{"compound": "B2CO", "space_group": "I-42d", "method": "RPA@r2SCAN", "formation energy [eV/atom]": -1.02}
{"compound": "SiH3Br", "space_group": "Cmc2_1", "method": "rVV10", "formation energy [eV/atom]": -0.30}
{"compound": "YbPd3B2", "space_group": "P6/mmm", "method": "r2SCAN", "remark": "doubtful: two programs disagree under PBEsol", "formation energy [eV/atom]": -0.50}
{"compound": "Pd2Se", "space_group": "P6_3/mmc", "method": "LDA", "remark": "doubtful: it includes the strain energy of another functional's geometry", "formation energy [eV/atom]": -0.11}
{"compound": "NiVO4", "space_group": "C2/m", "method": "PBEsol", "remark": "doubtful", "formation energy [eV/atom]": -1.68}
{"compound": "CaIn2GeO6", "space_group": "R-3", "system": "R-3 order with 20% unlike pairs", "method": "PBEsol", "formation energy [eV/atom]": -1.96}
{"compound": "Zn2HgSe2Te", "space_group": "Cm", "method": "r2SCAN", "formation energy [eV/atom]": -0.56}
{"compound": "Sr2GaNbO6", "space_group": "I4/m", "method": "WC", "remark": "doubtful: it includes the strain energy of another functional's geometry", "formation energy [eV/atom]": -2.80}
{"compound": "ordered Hf1.5Ti1.5Ni2Zn", "space_group": "I4/mmm", "system": "I4/mmm configuration, 100% heteroatomic pairs", "method": "r2SCAN", "formation energy [eV/atom]": -0.29}
{"compound": "ordered Cd0.75Mg0.25S0.25Se0.75", "space_group": "P3m1", "method": "r2SCAN", "formation energy [eV/atom]": -0.95}
{"compound": "Ru4PtGa5", "space_group": "P4/mmm", "method": "HSE06", "formation energy [eV/atom]": -0.55}
{"compound": "ordered Sn0.5Si0.5Pb7", "space_group": "R3m", "method": "PBEsol", "formation energy [eV/atom]": 0.33}
{"compound": "CoNi2", "space_group": "P-3m1", "method": "RPA@PBEsol", "remark": "doubtful: it includes the strain energy of another functional's geometry", "formation energy [eV/atom]": -0.01}
{"compound": "SnTiVN4", "space_group": "Cmc2_1", "method": "WC", "remark": "doubtful: it includes the strain energy of another functional's geometry", "formation energy [eV/atom]": -0.86}
{"compound": "HfZr2Ru4Ge2Si2", "space_group": "Immm", "method": "PET-OMat-S (machine-learned potential)", "formation energy [eV/atom]": -0.70}
{"compound": "MnLi2SiTe4", "space_group": "I-42m", "method": "HSE06", "remark": "doubtful: it includes the strain energy of another functional's geometry", "formation energy [eV/atom]": -0.65}
{"compound": "Mn2Co3Si", "space_group": "P-3m1", "method": "RPA@PBEsol", "remark": "doubtful: it includes the strain energy of another functional's geometry", "formation energy [eV/atom]": -0.27}
{"compound": "BiTe2I4", "space_group": "P-1", "method": "PET-OMat-S+D3(BJ) (machine-learned potential)", "formation energy [eV/atom]": -0.48}
{"compound": "HgBiP", "space_group": "R3m", "method": "RPA@r2SCAN", "remark": "doubtful: it includes the strain energy of another functional's geometry", "formation energy [eV/atom]": 0.19}
{"compound": "ordered Sc2Si1.5Ge0.5O7", "space_group": "R-3m", "method": "MACE-MPA-0 (machine-learned potential)", "formation energy [eV/atom]": -3.10}
{"compound": "VNbS2Se2", "space_group": "P-3m1", "method": "rev-vdW-DF2", "formation energy [eV/atom]": -0.95}
{"compound": "Mo4Ni", "space_group": "Fmmm", "method": "PBEsol", "formation energy [eV/atom]": 0.03}
{"compound": "La4Ni6Pt2SiGe7", "space_group": "I-42m", "method": "PBEsol", "formation energy [eV/atom]": -0.82}
{"compound": "InAl2C", "space_group": "R-3m", "method": "r2SCAN", "formation energy [eV/atom]": -0.04}